antifluorite Mg2Ge
functional: r²SCAN+D3
stiffness matrix element C33: 128 GPa
stiffness matrix element C44: 51.1 GPa
stiffness matrix element C66: 51.1 GPa
experiment: C44 = 46.5 GPa